DFT results

cubic Al3Sc (space group Pm-3m, No. 221), L12, pulled along [211], free to relax laterally and in shear by r2SCAN -> minimum eigenvalue of the acoustic tensor at 12.5% tensile strain 21.5 GPa, minimum eigenvalue of the acoustic tensor at 15% tensile strain 20.5 GPa
HfB2 (space group P6/mmm), AlB2-type structure, in shear on (0001) along [2-1-10], other stresses relaxed by r2SCAN -> stiffness of the softest long-wavelength acoustic mode at a shear strain of 24.5% 27.7 GPa
WC (space group P-6m2), WC-type structure, in shear on (10-10) along [0001], other stresses relaxed by r2SCAN -> stiffness of the softest long-wavelength acoustic mode at a shear strain of 14% 47.2 GPa
orthorhombic PdSi (space group Pnma, No. 62), MnP structure with b < a < c, sheared on the (010) plane in the [100] direction, remaining stresses relaxed to zero by r2SCAN -> stiffness of the softest long-wavelength acoustic mode at a shear strain of 17.5% 4.5 GPa
SnO2 (space group P42/mnm), rutile-type structure, in tension along [100], other stresses relaxed by r2SCAN (remark: past the first instability in r2SCAN) -> minimum eigenvalue of the acoustic tensor at 25% tensile strain 18.2 GPa